First-principles data

1. gallium phosphide, W-for-Ga substitution (W_Ga), charge +1, spin 1, about Td symmetry, nucleus: W with 4 P at 2.36 Å, part of the defect and with the most spin: PBEsol on HSE06 geometries (remark: transition-metal guests' couplings missed their lab check; much of the isotropic part may be the PAW potential's error; the PAW potential made test molecules' isotropic parts too large; the orbital term is left out, and may be large; the isotropic part lacks core polarization) isotropic ¹⁸³W hyperfine coupling a -31.5 MHz
2. the reaction cyclo[CH(SiI)CHCHCHCH]* → (Cp)* + SiI* on Si-terminated C49-TiSi2(021) (axes a < c < b): harmonic transition-state theory on r2SCAN+rVV10//rev-vdW-DF2 (remark: the same calculation in rev-vdW-DF2 missed its lab check on barriers) log10 of the forward rate constant in s⁻¹ (200 °C) 6.0, log10 of the forward rate constant in s⁻¹ (300 °C) 7.4, log10 of the forward rate constant in s⁻¹ (400 °C) 8.4, log10 of the backward rate constant in s⁻¹ (300 °C, per site at unit coverages) 6.7
3. non-crystalline In-Zn oxide of metal composition In:Zn = 2:1, In atom (bonded to 5 O; to 6 O without the defect; 2.39 Å from the defect) at an O vacancy (charge 0; the missing O was bonded to 4 In; nearest metals In at 1.7 Å, In at 2.4 Å, In at 2.5 Å, In at 2.8 Å and Zn at 3.7 Å): HSE06 on r2SCAN geometries (remark: such values missed their lab check, which had only other elements; a learned potential made the glass; includes a lasting rearrangement of the glass) quadrupole coupling C_Q of ¹¹⁵In -75 MHz
4. Rh(PF3)* → Rh* + PF3* on the Rh(100) surface: harmonic transition-state theory on r2SCAN+rVV10//rev-vdW-DF2 (remark: the same calculation in rev-vdW-DF2 missed its lab check on barriers; a ligand is bound by another atom than usual; the saddle is mainly another motion than the bond's breaking) log10 of the forward rate constant in s⁻¹ (200 °C) 11.9, log10 of the forward rate constant in s⁻¹ (300 °C) 12.0, log10 of the forward rate constant in s⁻¹ (400 °C) 12.0
5. protonolysis reaction MoI4 + CH3CH(CH3)OH → Mo(CH3CH(CH3)O)I3 + HI in the gas phase: PBE0-D3(BJ)//ωB97X-D3(BJ) (remark: the same calculation in ωB97M-V missed its lab check on activation energies; the saddle lies below the separated products) activation enthalpy at 298 K (from separated reactants, triplet path) 14.5 kJ/mol
6. titanium nitride (space group Fm-3m), under (111)[1-10] shear, all other stress components relaxed: r²SCAN (remark: past the first instability in r2SCAN) shortest Ti-N distance (among the unstrained crystal's neighbours, at the highest stress) 1.99 Å, longest Ti-N distance (among the unstrained crystal's neighbours, at the highest stress) 2.38 Å
7. HfSe2 (space group P-3m1), cleavage on the (0001) plane, 1T polytype, cut between atomic planes 3.10 Å apart, with Se outermost on both sides: r2SCAN+rVV10 longitudinal elastic stiffness along the plane's normal 36 GPa
8. hydroxylated monoclinic ZrO2(-111), with 4.5 bridging OH per nm², surface Zr atom (bonded to 6 O, and to N of the adsorbate; 1.1 Å below the adsorbate-free surface's top heavy atom) beside intact adsorbed Hf(NMe2)4, coverage 0.75 per nm²: r2SCAN ΔSCF on r2SCAN+rVV10 geometries (remark: its lab check passed, but had no case like this; a bond of the surface opens; less sure for a transition metal in a compound) core-level Zr 3d5/2 binding-energy shift (relative to the substrate's own line) 0.23 eV, initial-state part of the Zr 3d5/2 shift (relative to the substrate's own line) 0.32 eV, final-state (screening) part of the Zr 3d5/2 shift (relative to the substrate's own line) -0.09 eV
9. Br-covered buckled-dimer Si0.5Ge0.5(100)-p(2×2) (8.2 Br per nm², starting from the bare surface), reaction 1/2 Br2(g) → Br(surface), surface area of 1.23 nm² per cell: rev-vdW-DF2//r2SCAN+rVV10 (remark: r2SCAN+rVV10 missed its lab check on metals; a rebuilt layer, which a real surface needn't reach; one random arrangement of the alloy) mean reaction energy (from 6.5 per nm² up to this coverage) -0.84 eV
10. reconstruction of clean monoclinic HfO2(001) in which 2 Cl were then put in place of O at 2.8 per nm², recoil ejection of HfCl2 from the surface, outward-normal kick to the whole HfCl2 group incl. shared ligands, 3 Hf-O and 2 Cl-Hf bonds to the surface, Hf 2.27 Å below the highest atom, 1.06 nm² cell, 0 K: r²SCAN (remark: on a coarse k-mesh that may miss the band edges) calculated band gap of the slab (before the kick) 4.29 eV
11. hafnon (hafnium silicate), migration of the S_O–V_O pair, path: the lowest for long-range travel, charge 0: DD-r2SCAN (remark: not checked against measurements) lowest principal value of the saddle's elastic dipole less the ground state's orientation average (positive if it expands the crystal) -11.3 eV, middle principal value of the saddle's elastic dipole less the ground state's orientation average (positive if it expands the crystal) -1.2 eV, highest principal value of the saddle's elastic dipole less the ground state's orientation average (positive if it expands the crystal) 25.8 eV
12. carbon (space group Fd-3m), Al–vacancy complex (Al_C–V_C), charge -2, spin 1/2, about C2h symmetry, nucleus: Al with 6 C at 2.00 to 2.02 Å, part of the defect, 2.02 Å from the atom with the most spin: PBEsol on HSE06 geometries (remark: not a gapped ground state in this method; the isotropic part lacks core polarization) isotropic ²⁷Al hyperfine coupling a -32.8 MHz, axial ²⁷Al hyperfine coupling b (A∥ = a + 2b) 1.05 MHz
13. amorphous InGaZnO4, In atom (neighbours O at 2.11, 2.13, 2.17 and 2.23 Å; H at 1.79 Å; nearest metal Zn at 3.02 Å; 1.79 Å from the defect) at an O vacancy with one H 2.3 Å away (charge -1; as H on metal; the missing O was bonded to 3 In and 1 Ga; the metals nearest to the vacant site are In at 1.9 Å, In at 1.9 Å, Ga at 2.1 Å, In at 2.6 Å and Ga at 3.6 Å): LAK on r2SCAN geometries (remark: such values missed their lab check, which had only other elements; a learned potential made the glass; it may ionize in a larger cell; metals trap two of the electrons, and in HSE06 such forms are almost never as stable as charge +1) quadrupole coupling C_Q of ¹¹⁵In 242 MHz, field-gradient asymmetry η 0.78
14. amorphous In-Ga-Zn oxide (In:Ga:Zn = 1:3:6), Ga atom (bonded to 4 O; 2.58 Å from the defect) at an O vacancy holding one H (charge -1; as H on metal; the missing O was bonded to 1 In, 1 Ga and 2 Zn; nearest metals Zn at 1.5 Å, Ga at 1.7 Å, Zn at 2.0 Å, In at 2.6 Å and Ga at 3.5 Å): r²SCAN (remark: such values missed their lab check; a learned potential made the glass; metals trap two of the electrons, and in HSE06 such forms are almost never as stable as charge +1; the sign means little, as η is near 1) quadrupole coupling C_Q of ⁷¹Ga 22.0 MHz, field-gradient asymmetry η 0.99
15. amorphous Ga2O3, O atom (bonded to 3 Ga at 1.89 to 2.07 Å), defect-free, quenched sample 6: r²SCAN (remark: such values missed their lab check; a learned potential made the glass) quadrupole coupling C_Q of ¹⁷O 4.46 MHz, field-gradient asymmetry η 0.28
16. α-alumina, In-for-Al substitution (In_Al), total spin moment of 1 μB in the -1 charge state and 0 μB in the -2 charge state: r²SCAN (remark: one charge is never the lowest (negative U); such values missed their lab check) emission width at 0 K (hole capture at charge -2) 0.67 eV
17. hydrogen transfer from cyclo[CH(SiH3)CHCHCHCH]* to the Ni/Si-terminated NiSi(010) surface (axes b < a < c), giving cyclo[CH(SiH2)CHCHCHCH]* + H*: RPBE//rev-vdW-DF2 activation barrier from the adsorbed reactant 0.10 eV, energy of the transition state relative to the gas-phase reactant -0.93 eV
18. Ge-Si hydrolysis step in acidic wet etching of SiGe (modeled by the GeH(OH)2-SiH3 cluster) with aqueous H3O⁺, 3 additional explicit water molecules, 1 M etchant, dissociative pathway: r2SCAN-D4/SMD//B3LYP-D4 (remark: this method missed its lab check; no saddle was found, so a constrained structure stands in for it; probably too high, as the hydronium must stay beside the bond) Gibbs energy of the second transition state relative to the separated reactants (Ge-O forms, 25 °C) 137.0 kJ/mol
19. extra Ag atom in organosilicate glass (SiCOH) with one methyl group to each Si, charge +2, Fermi level at the gap centre, ⟨lowest-energy site⟩ averaged over the simulation cells: r2SCAN+rVV10 on r2SCAN geometries (remark: not checked against measurements; the glass is a bond-switching model) solution energy (against bulk Ag) 6.21 eV, solution energy (against a free Ag atom) 3.04 eV
20. zinc blende ZnS, Na–vacancy complex (Na_Zn–V_S), charge +1, atom: S with 3 Zn at 2.28 to 2.30 Å and 1 Na at 2.63 Å, 2.6 Å from the defect: PBEsol ΔSCF on r2SCAN geometries (remark: such values missed their lab check, which had only other elements) core-level S 2p binding-energy shift (relative to the perfect crystal) -0.27 eV
21. β-ZrF4(100) with one extra ZrF4 unit, reaction Zr* + 4 F* + HCOOH(g) → ZrF3(HCOO)(g) + HF(g) at the added Zr atom (originally bonded to 6 F), surface area of 1.54 nm² per cell: rev-vdW-DF2//r2SCAN+rVV10 (remark: r2SCAN+rVV10 missed its lab check on which materials etch) overall reaction energy per atom removed 1.62 eV
22. amorphous In-Ga-Zn oxide (In:Ga:Zn = 4:1:1), In atom (bonded to 5 O; 3.17 Å from the defect) at an O vacancy holding two H (charge 0; as two H on metals; the missing O was bonded to 4 In; nearest metals In at 2.1 Å, In at 2.2 Å, In at 2.3 Å, In at 2.4 Å and Ga at 3.2 Å): r²SCAN (remark: such values missed their lab check, which had only other elements; a learned potential made the glass) quadrupole coupling C_Q of ¹¹⁵In 212 MHz, field-gradient asymmetry η 0.80
23. ZnTe (F-43m) with As on 6.25% of the Te sites (1.1×10²¹ cm⁻³), periodic array of neutral dopants, at the undoped r2SCAN+rVV10 lattice, no spin-orbit coupling: TASK on r2SCAN geometries (remark: the same calculation in HSE06 missed its lab check) rise of the absorption edge (undoped host with as many holes in rigid bands) 0.452 eV, optical effective mass (undoped host with as many holes in rigid bands) 0.537 m_e, unscreened plasma energy (undoped host with as many holes in rigid bands) 1.69 eV
24. Si–O bond-breaking reaction of HF with the tin silicate cluster Si(OH)3-OSn(OH)3 in water, 1 M etchant, 3 more waters treated explicitly, associative channel: r2SCAN-D4/SMD//B3LYP-D4 (remark: this method missed its lab check; includes the metal's uptake of water; the metal may hold too few waters; forms with a further bridge, which can be much lower, were left out) Gibbs energy of the first transition state relative to the separated reactants (Si-F forms, 25 °C) -16.5 kJ/mol, Gibbs energy of the first intermediate relative to the separated reactants (adduct, 25 °C) -25.1 kJ/mol, Gibbs energy of the second transition state relative to the separated reactants (2 H transfers, 25 °C) -14.1 kJ/mol, Gibbs energy of the second intermediate relative to the separated reactants (adduct, 25 °C) -43.5 kJ/mol, Gibbs energy of the third transition state relative to the separated reactants (Si-O breaks, 25 °C) -27.5 kJ/mol